First-principles data

compound	symmetry	system	method	remark	result	experiment
As1 Li2 S4 Tl1	I4̄2m, no. 121	-	DFT (r2SCAN)	-	me* 0.99 m_0	-
MgHg3Se2Te2	P3m1	at 8 GPa	DFT-PBEsol	-	volume 27.4 A^3/atom	-
Ti2NbSe6	R-3	-	HSE06+D3(BJ)	-	volume 20.0 A^3/atom	-
Ga8P4As3Sb	P3m1	-	GFN1-xTB (tight binding)	without LO-TO splitting	highest-frequency Γ mode without LO–TO splitting 344 cm-1	-
Ca1 Cu2 P1	I4̄m2, no. 119	-	HISS	-	volume 18.6 A^3/atom	-
Hg4 Po2 S1 Se1	I4̄, no. 82	-	DFT (r2SCAN)	-	volume 32.9 A^3/atom	-
TiVMoRu	F-43m	-	SG4	without LO-TO splitting	highest-frequency Γ mode without LO–TO splitting 289 cm-1	-
Bi1 Cd1 P1 Si1	I2₁2₁2₁, no. 24	-	DFT (r2SCAN)	-	volume 26.7 A^3/atom	-
Ba1 Ni1 P2 Rh1	I4̄m2, no. 119	-	DFT-PBEsol	-	bulk elastic modulus 85 GPa	-
tetragonal PtS	-	ε_biax = -1.5% in the (100) plane	GFN1-xTB (tight binding)	without LO-TO splitting	highest-frequency Γ mode without LO–TO splitting 384 cm-1	-
VCuN	P4/nmm	at 12 GPa	hybrid DFT (HSE06)	-	average DOS within approximately ±0.2 eV of the Fermi level 0.376 states/eV per atom	-
Br3 Cl3 S1 Tl2	Fmm2, no. 42	-	DFT (r2SCAN)	-	ω_max(Γ) of the simulation cell 320.2 cm-1	-
hexagonal CrSi₂	-	uniaxially strained by -1.2% along [0001]	hybrid DFT (HSE06)	-	calculated Eg^dir 1.441 eV	unstrained CrSi2 (P6222): smallest direct gap = 0.67 eV (optical absorption)
Al2 Cd1 Te4	P4̄2m, no. 111	-	revTPSS	doubtful	orientationally averaged effective hole mass (harmonic average) 0.626 m_0	-
Cd3 S2 Sn1 Te2	P3m1, no. 156	at p = 6 GPa	hybrid DFT (HSE06)	without LO-TO splitting	highest-frequency Γ mode without LO–TO splitting 296 cm-1	-
Ti3C2Ge	P63/mmc	+0.8% biaxial strain in the (0001) plane	DFT (r2SCAN)	-	average DOS within approximately ±0.4 eV of the Fermi level 0.314 states/eV per atom; E(ε) − E(0) 2.010 meV per atom; ⟨σ∥⟩ (tension positive) 3.289 GPa	-
B2 NiMn	Pm3̄m, no. 221	uniaxially strained by -0.8% along [110]	r²SCAN-L	-	calculated electronic band gap 0.00 eV	unstrained NiMn (L1_0, P4/mmm): band gap = 0 eV (a metal, no gap)
Cd1 F6 Rb1 Sb1	P312, no. 149	-	SevenNet-0 (machine-learned potential)	-	volume 21.2 A^3/atom	-
Na2LiInBr2Cl4	P1	-	DFT-PBEsol	-	bulk elastic modulus 14 GPa	-
TaW4	R-3m	-	r²SCAN+SOC	-	average DOS within approximately ±0.2 eV of the Fermi level 0.352 states/eV per atom	-
Al2 In2 P1 Sb3	R3m, no. 160	ε_biax = -1% in the (0001) plane	DFT (LDA)	-	average DOS within approximately ±0.2 eV of the Fermi level 0.056 states/eV per atom	-
Cu1 Ga1 La1 Ni1	R3m, no. 160	-	SG4	-	average DOS within approximately ±0.2 eV of the Fermi level 0.718 states/eV per atom; mean Fermi speed 3.868 10⁵ m/s	-
K1 Mg1 Rb1 Se4 Zn2	Cm, no. 8	-	DFT-PBEsol	-	modulus of rigidity (Hill average) 17.10 GPa; VRH-averaged elastic modulus E 43.23 GPa; ω_max(Γ) of the simulation cell 274.3 cm-1; mixing energy relative to Rb₂MgZn₂Se₄ and K₂MgZn₂Se₄ in the C2/m structure 1.501 meV per atom; VRH Poisson's ratio 0.264; longitudinal wave velocity of the polycrystalline aggregate 3.492 km s⁻¹	-
Cd1 Lu2 O6 Si1	R3̄, no. 148	-	sX-LDA	-	calculated electronic band gap 4.63 eV	-
Ag1 Au1 Cl4 Zn1	I4̄, no. 82	-	HSEsol	-	calculated electronic band gap 2.85 eV	-
Bi1 In4 P1 Sb2	R3m, no. 160	-	PET-MAD-S 1.6 (machine-learned potential)	-	bulk elastic modulus 44 GPa	-
Ag2 Cs2 Mg1 Se4 Zn1	C222, no. 21	-	vdW-DF-cx	-	formation energy -0.85 eV atom⁻¹	-
Al1 B2	P6/mmm, no. 191	-	DFT-PBEsol	-	average DOS within approximately ±0.4 eV of the Fermi level 0.128 states/eV per atom; modulus of rigidity (Hill average) 134.7 GPa; VRH-averaged elastic modulus E 327.8 GPa; elastic constant C11 569.1 GPa; elastic constant C12 91.25 GPa; elastic constant C13 15.49 GPa	Young's modulus = 500 GPa (platelet)
As1 Ga1 O4	F4̄3m, no. 216	-	AM05	-	calculated Eg^dir 3.000 eV	-
La4 O4 S1 Te1	Cmmm, no. 65	+1.6% (100) biaxial strain, out-of-plane dimension fixed	B3PW91	-	calculated electronic band gap 3.62 eV	-
O7 Sc2 Ti2	C2/m, no. 12	at the lattice parameters of Sc₂Si₂O₇	PBE0	-	calculated Eg^dir 6.203 eV	-
Al2 As1 In3 Sb4	R3m, no. 160	at p = 0.5 GPa	HSE12	-	volume 30.8 A^3/atom	-